compound  space group  method  result
Mg2Pd5As  Pbam  r²SCAN  imaginary part of the interband dielectric function at 3 eV 10; imaginary part of the interband dielectric function at 5 eV 6.1
CsPtSn2  Cmcm  r²SCAN  plasma frequency 3.30 eV; RMS Fermi velocity 5.59 ×10⁵ m/s; ρλ 27.2 ×10⁻¹⁶ Ω m²; lowest Drude plasma frequency 1.56 eV; maximum Drude plasma frequency 4.07 eV; product of resistivity and electron mean free path along the most favourable axis 17.0 ×10⁻¹⁶ Ω m²